| formula | space group | system | method | remark | result | experimental value |
|---|---|---|---|---|---|---|
| cubic strontium titanate | - | using r2SCAN+D4 cell and atomic positions | DFT-r2SCAN | of the electrons alone, at long wavelengths | refractive index 2.37; birefringence 0.000 | refractive index 2.2907 (at 1400 nm); SrTiO3 (phase not stated): size of the birefringence 0.001 (single crystal, 99% 18O-substituted, ferroelectric, approximate low-temperature maximum, zero field, rotating analyzer) |
| CsLiSO4 | Pnma | - | DFT-r2SCAN | - | computed least direct gap 6.10 eV | - |